Crystal, Space group, System, Theory, Remark, Result
α-cristobalite SiO₂(101) surface with 4.9 single silanol groups per nm², -, "band of the bend of OH bonded to Hf and Si (mixed with the Si-O stretch of OH bonded to Si; bend of OH bonded to Si; the higher in wavenumber of 2 such; 2 modes per cell) at the reacting site before the step Hf-O-H* + AlMe3 → Hf-O-AlMe2* + CH4 (earlier: HfCl4 binds at O-H and loses Cl as HCl, then H2O replaces the grafted group's Cl with OH, releasing HCl (three times)), A_cell = 1.6 nm²", GGA-PBEsol, such values missed their lab check in r2SCAN+rVV10, ω_harm (intensity-weighted mean) 975 1/cm
zinc-blende InP, F-43m, "S on P's site next to a vacancy of P, charge +1, spin 1/2, about C1 symmetry, nucleus: P with 4 In at 2.55 to 2.57 Å, 2.57 Å from the atom with the most spin", DD-PBE0 on HSE06 geometries, this charge is never the stable one, Voronoi spin population of the atom 0.059 electrons
SiF₂CH₃* → SiFCH₃* + F* on Si/Ti-terminated Ti₅Si₃(0001), -, -, r²SCAN+rVV10//rev-vdW-DF2, "the same calculation in rev-vdW-DF2 missed its lab check; run without spin, with rev-vdW-DF2's change with spin added; the program warned about an electronic state", activation energy (Ea) relative to the adsorbed reactant state 1.22 eV
Cl diffusion along the coincidence interface of Cu(111) with Ta-terminated rock-salt TaN(111), -, "periodic interface cell with 13:9 surface cells, 13.9° between the lattices, TaN strain -2.3% × -2.3%", RPBE, the same calculation in r2SCAN missed its lab check; an idealized interface, energy of Cl in the substitutional position above its ground-state configuration there 0.24 eV; energy of the Cl–vacancy complex on Cu sites above the most stable Cl configuration there 0.00 eV
anatase TiO₂(001) hydroxylated to 4.7 terminal OH groups/nm², -, "C atom (in C7H20NSi, which has no bond to the surface; bonded to 3 H and Si; C-Si 1.87 Å) of reacted SiMe3(NEt2) (turned into C7H20NSi (with H from the slab, with no bond to the surface)), at a coverage of 0.78/nm²", r²SCAN on r²SCAN+rVV10 geometries, the real surface's full reconstruction is left out; other products may be lower, "Bader charge on C in the ground state -0.75 e; C Bader charge (core-hole state, incl. hole charge) -1.41 e; ΔN_Bader of the adsorbate (core-hole state minus ground state, overestimates charge transfer) 0.06"
interstitial H at the Σ3 (112)[1-10] symmetric tilt grain boundary in diamond-cubic Si, -, "most stable site, charge -1, one solute atom per 1.45 nm²", r²SCAN, no finite-size charge correction, smallest H-Si spacing around the H solute 1.53 Å; Bader charge on the H solute atom -0.69 e; V_Voronoi of the H solute 22.0 Å^3
"oxidation of the Si-Si bond of SiF₂-Si by H₂O₂ with HF in water, on an edge of a ten-atom silicon cage capped with H as on a (100) face (cluster model)", -, "stepwise oxidation mechanism, with 3 additional explicit waters, etchant as a preformed complex at 1 M", r²SCAN-D4/SMD//B3LYP-D4, "this method missed its lab check; in ωB97M-V/SMD it lies below a neighboring minimum, so is no barrier from that side", Gibbs free energy of the first transition state (Si-O bond formation and H transfer) relative to the separated reactants at 25 °C 31.8 kJ/mol
"amorphous multicomponent oxide with In, Ga and Zn cations in a mole ratio of 5:1:6", -, "O atom (bonded to 1 In and 3 Zn; 3.01 Å from the defect) at an O vacancy holding one H (charge -1; as H on metal; the missing O was bonded to 2 In and 1 Ga; nearest metals Ga at 1.6 Å, In at 1.7 Å, In at 2.4 Å, Zn at 3.3 Å and Zn at 3.7 Å)", r²SCAN, "not checked against measurements; a learned potential made the glass; it may ionize in a larger cell; metals trap two of the electrons, and in HSE06 such forms are almost never as stable as charge +1; without the cell's charged background, about 0.2 eV higher per unit of positive charge; with the core hole its sign may differ", "O 1s binding energy shift without final-state effects, relative to the O average in the defect-free film -0.38 eV; ΔEB(O 1s, initial state) with respect to the same site in the defect-free cell -0.27 eV"
amorphous ternary oxide containing indium and gallium in a mole ratio of 3 to 1, -, "O atom (bonded to 2 In and 1 Ga; 2.41 Å from the defect) at an O vacancy (charge +2; the missing O was bonded to 3 In; nearest metals In at 2.5 Å, In at 2.6 Å, In at 2.9 Å, Ga at 3.1 Å and In at 3.2 Å)", r²SCAN, such values missed their lab check; a learned potential made the glass; includes a lasting rearrangement of the glass, nuclear quadrupole coupling constant C_Q of ¹⁷O 5.01 MHz; EFG asymmetry parameter η 0.37
protolytic equilibrium [Hf(C₂H₃O₂)₂(OH)₂(H₂O)₂] ⇌ [Hf(C₂H₃O₂)₂(OH)₃(H₂O)]⁻ + H⁺ in aqueous medium, -, "ligand, in any protonation state: acetate", ωB97M-V/C-PCM//B3LYP-D4 with no outer waters and a literature proton hydration energy, the same calculation in ωB97M-V/SMD missed its lab check, pK_a at 25 °C 4.5
amorphous ternary oxide containing gallium and zinc in a mole ratio of 1 to 2, -, "O atom (bonded to 1 Ga and 2 Zn at 1.79 to 1.97 Å), sample 5, generated by quenching, no defect introduced", LAK on r²SCAN geometries, such values missed their lab check; a learned potential made the glass, nuclear quadrupole coupling constant C_Q of ¹⁷O 5.06 MHz
bond scission of adsorbed RuO₃(OH) that gives RuO₄* and H* on ruthenium (101̄1), -, -, harmonic transition-state theory on optB88-vdW//rev-vdW-DF2, "the same calculation in rev-vdW-DF2 missed its lab check on barriers; a bond is so stretched that an adsorbate may be little more than its pieces; the barrier may be far too high, as the path may not begin at the reactant's lowest pose", log10 of the forward rate coefficient in s⁻¹ at 200 °C 0.6; log10 of the forward rate coefficient in s⁻¹ at 300 °C 2.8; log10 of the forward rate coefficient in s⁻¹ at 400 °C 4.3
molybdenum monocarbide, No. 187, "vacancy-mediated Ag diffusion, substitutional on the C site, paired with V_C", r²SCAN, -, Bader charge on Ag at the saddle point -0.25 e; magnetic moment of Ag at the transition state 0 Bohr magnetons; saddle-point relaxation volume 16.0 Å^3; closest Ag-C contact in the saddle-point configuration 2.06 Å; closest Ag-Mo contact in the saddle-point configuration 2.33 Å
gallium arsenide, -, "Au_Ga center, charge 0, spin 1, about C3v symmetry, nucleus: Ga with 4 As at 2.43 to 2.45 Å, 4.12 Å from the atom with the most spin, mean of 3 alike", DD-PBE0 on HSE06 geometries, the ground state is unsure; sensitive to the k-mesh, Voronoi spin population of the atom 0.003 electrons
O₂ dissociation (O₂* → 2 O*) on Ir(111) with 1.9 preadsorbed Cp ligands per nm², -, lateral cell area: 1.61 nm², rev-vdW-DF2, this method missed its lab check on clean surfaces' barriers; the layer has a lower arrangement that the search missed; the clean surface's cell may differ in width, "ΔΔE_TS (covered − clean, each vs. gas phase) -0.17 eV"
WOF₄ on the Si-terminated tetragonal WSi₂(112) surface at an initial H coverage of 7.2 atoms/nm², -, lateral cell area: 1.24 nm², rev-vdW-DF2, -, maximum W–F bond distance in the adsorbate 1.88 Å; length of the W–O bond in the adsorbed state 1.69 Å
Al4Sb3As, P-43m, "Ca on Al's site, an ordered alloy", DD-RSH-CAM, "not converged with the cell's size; spin-orbit coupling matters here, and is left out; this method missed its lab check", E(0/1-) - E_VBM 0.25 eV; E_CBM - E(0/1-) 1.23 eV
gaseous CuCp(CNMe), -, name: (cyclopentadienyl)(methyl isocyanide)copper, G0W0@ωB97X-D3(BJ)//ωB97X-D3(BJ), not checked against measurements, "binding energy of occupied level 1, counted from the highest, with levels of like energy grouped 7.1 eV; binding energy of occupied level 2, counted from the highest, with levels of like energy grouped 8.8 eV; binding energy of occupied level 3, counted from the highest, with levels of like energy grouped 9.3 eV; binding energy of occupied level 4, counted from the highest, with levels of like energy grouped 9.7 eV; binding energy of occupied level 5, counted from the highest, with levels of like energy grouped 12.2 eV; binding energy of occupied level 6, counted from the highest, with levels of like energy grouped 12.3 eV"
hydroxylated α-Al₂O₃(0001) (15.3 bridging OH/nm²), -, "gain peak (mostly the bend of CH bonded to two C and Ru) in the infrared difference spectrum (after less before, reacting groups only, field normal to the surface, 20 cm-1 line width) of the step O-H* + Ru(EtCp)2 → O-Ru(EtCp)* + EtCpH, A_cell = 1.4 nm²", r²SCAN+rVV10, not checked against measurements; the product may have lower forms, "IR intensity increase ΔI per cell, as one line of the same peak height 2.0 km/mol"
amorphous ternary oxide containing indium and gallium in a mole ratio of 1 to 1, -, "O atom (bonded to 2 In and 2 Ga; to 1 In and 2 Ga without the defect; 3.36 Å from the defect) at interstitial H (charge -1; as H on metal; nearest metals Ga at 1.6 Å, In at 2.0 Å, Ga at 2.7 Å, In at 2.7 Å and Ga at 3.3 Å)", r²SCAN, "not checked against measurements; a learned potential made the glass; usually not the lowest form at this charge; without the cell's charged background, about 0.2 eV higher per unit of positive charge; with the core hole its sign may differ", "O 1s binding energy shift without final-state effects, relative to the O average in the defect-free film 0.52 eV; ΔEB(O 1s, initial state) with respect to the same site in the defect-free cell 0.12 eV"
InGaZnO4, P2/m, "Sn on In's site next to a vacancy of In, Ga and Zn ordered in rows, charge -1, spin 1/2, on the In site with 6 O at a mean 2.19 Å and the In site with 6 O at a mean 2.19 Å, about C1 symmetry, nucleus: In with 6 O at 2.11 to 2.27 Å, 3.98 Å from the atom with the most spin", HSE06, -, quadrupolar coupling constant CQ of ¹¹⁵In -143 MHz; EFG asymmetry parameter η 0.83; Voronoi spin population of the atom 0.000 electrons
C, Fd-3m, "B on C's site next to S on C's site, charge 0, spin 1/2, about Cs symmetry, nucleus: B with 3 C at 1.55 to 1.56 Å and 1 S at 1.72 Å, part of the defect, 1.72 Å from the atom with the most spin", HSE06, in a test radical the isotropic part was over 25% off the all-electron value, isotropic ¹¹B hyperfine coupling constant -6.71 MHz; A_dip(¹¹B) (A∥ = A_iso + 2A_dip) 0.87 MHz
Ge-doped Zn₂SnO₄ (P₄₁₂₂) with 6.25% of the Sn sites substituted (7.7×10²⁰ cm⁻³), -, "neutral dopants arranged periodically, fixed undoped r2SCAN cell, without spin-orbit interaction", TASK on r²SCAN geometries, not checked against measurements, "scattering potential of the dopant for conduction electrons (product of cell volume and r.m.s. matrix element, wave vector change 0.63 Å⁻¹, 1.11 eV from the band edge) 18 eV Å³"
C on Si's site near the interface of nitrided SiO2 on the polar faces of 4H-SiC, -, "defect 1.9 Å deep in amorphous SiO₂ from interface no. 2, nitridated SiO₂ on the C face of (0001̄) 4H-SiC, at a site bound to 4 O", HSE06, one site in one model; this method missed its lab check; includes rebonding, Franck–Condon level for +1 → 0 above the valence band top of 4H-SiC 2.87 eV; energy gained by relaxing the defect in charge state 0 from the geometry of charge state +1 2.32 eV; ΔQ (+1/0) 7.7 amu^½ Å
TS3 structure on the In–As cleavage pathway of In(OH)₂(H₂O)-AsH₂ (a molecular model of InAs) reacting with HBr in water, -, "3 further explicit waters, etchant at 1 mol/L, its parts already together, a path on which the metal first binds the new group; at this point: In-As breaks", ωB97M-V/SMD//B3LYP-D4, -, In-As Wiberg bond order (bond to the leaving group) 0.14; IAO partial charge of the leaving arsenic atom 0.15 e
ordered Hf₀.₅Zr₀.₅O₂, No. 7, "F_O–Y_Hf, polar orthorhombic phase, Hf and Zr in alternate (001) planes, charge +1, spin 1/2, on the O site with 2 Hf and 1 Zr at a mean 2.11 Å, about C1 symmetry, nucleus: Zr with 7 O at 2.05 to 2.24 Å, 2.17 Å from the atom with the most spin", HSE06, "a lower, rearranged state exists; the isotropic part lacks core polarization", ⁹¹Zr anisotropic hyperfine coupling constant b (A∥ = a + 2b) -0.62 MHz
"a single Ni adatom on TiN(111), with a full layer of F in the places of the next N", -, unreacted with the surface, RPBE, the same calculation in r2SCAN+rVV10 missed its lab check; rests on an intact structure that is metastable against reacting with the surface; an idealized termination, "adatom adsorption energy vs. free atom, sign chosen so that positive means bound 0.82 eV"
the reaction SiCl4* → SiCl3* + Cl* on Si-terminated CoSi2(111) precovered with 6.3 CH2CHCH2 per nm², -, 1.12 nm² cell, harmonic transition-state theory on optB88-vdW//rev-vdW-DF2, "the same calculation in rev-vdW-DF2 missed its lab check on clean surfaces' barriers; the surface itself rearranges; the barrier may be too high, as the path starts above the reactants' lowest state; the layer rearranges into a higher form than its reference, and a lower one may exist; the search may have missed a lower arrangement of the layer; the barrier may be too low, as DFT didn't follow the whole path; may be too fast, as any rise to the separated fragments isn't counted", log10 of the forward rate coefficient in s⁻¹ at 200 °C -11.6; log10 of the forward rate coefficient in s⁻¹ at 300 °C -7.3; log10 of the forward rate coefficient in s⁻¹ at 400 °C -4.3
O vacancy with added H and Cl near the interface of SiO2 on Si(001) (model 2), -, "Si side of interface 1, d = 0.8 Å", HISS, one site in one model; shallow levels aren't counted, most stable charge state over the full Si bandgap 0.00 e
reaction SiHBr3* → SiBr3* + H* on C54-TiSi2(131), -, -, non-spin-polarized r²SCAN+rVV10//rev-vdW-DF2 in VASP, the same calculation in rev-vdW-DF2 missed its lab check; these minima needn't be the lowest, "Ea,fwd (from the adjacent pre-TS minimum) 0.086 eV; barrier of the reverse reaction from the nearest minimum on the product side of the transition state 0.804 eV"
electron-induced dipolar dissociation of gaseous WCl₂Br₃ into Br⁻ and WCl₂Br₂⁺, -, -, CCSD(T)//ωB97X-D3(BJ), not checked against measurements; some of this molecule's thresholds have a large triples correction, "Eth (thermochemical, 0 K) 6.74 eV"
"*Al(CH₃)₂Cl₂ + *Cu → *Al(CH₃)Cl₂ + *Cu(CH₃) on CuAl₂(101) (θ phase, Al/Cu-terminated)", -, -, harmonic transition-state theory on RPBE//rev-vdW-DF2, "a lower path, on which other bonds change too, may exist", "log₁₀(k1/s⁻¹), forward step, per site with θ = 1 for each adsorbed reactant, T = 200 °C 2.6; log₁₀(k1/s⁻¹), forward step, per site with θ = 1 for each adsorbed reactant, T = 300 °C 4.4; log₁₀(k1/s⁻¹), forward step, per site with θ = 1 for each adsorbed reactant, T = 400 °C 5.7; log10(k_rev/s⁻¹) at 300 °C, per site at unit coverages 5.8"